At the DFT-r2SCAN level, Ba2 Ir1 N2 Pt1 (space group Pmmm) shows a N_5d(EF) of Ba in states/(eV·Ba atom) of 0.18, a N_5d(EF) of Pt in states/(eV·Pt atom) of 0.33, a N_5d(EF) of Ir in states/(eV·Ir atom) of 0.40 and a N_2p(EF) of N in states/(eV·N atom) of 0.25.
At the DFT-r2SCAN level, ilmenite-type LiTaO3 shows a mean atoms-in-molecules (AIM) charge on Li of 0.92 e, a mean atoms-in-molecules (AIM) charge on Ta of 2.96 e and a mean atoms-in-molecules (AIM) charge on O of -1.29 e.
At the DFT-r2SCAN level, TiPd5Au4 (space group C2/m) shows a volume-normalized absorption cross section of a small nanosphere in water (400–700 nm) of 14 μm²/μm³ and a volume-normalized absorption cross section of a small nanosphere in water (700–1350 nm) of 2.9 μm²/μm³.
According to r²SCAN+U, Fe3V2Sb(PO4)6 (space group R3) has a net magnetic moment μ of 0.14 Bohr magnetons per atom.
At the r²SCAN+rVV10 level, CsAg2InCl6 (space group R3) shows an energy separation between the two highest valence bands of 0.00 eV.
At the DFT-r2SCAN level, Pd4 Sc3 Si4 (space group Immm) shows a resistivity × MFP, worst axis of 30.1 ×10⁻¹⁶ Ω m².
At the r²SCAN shifted to the HSE06 gap level, NaCuUSe3 (space group Cmcm) shows a refractive index n along [100] at λ = 589 nm of 2.84, a n (E ∥ b, λ = 589 nm) of 2.45 and a refractive index for 589 nm light polarised parallel to the c-axis of 2.98.
At the DFT-r2SCAN level, Li4 Nb1 O5 Rb1 (space group P-1) shows an electron effective mass along a direction 20° from [100] of 2.4 mₑ, an electron m* at 31° relative to [01−1] of 7.8 mₑ and an electron m* at 10° relative to [1−1−1] of 19 mₑ.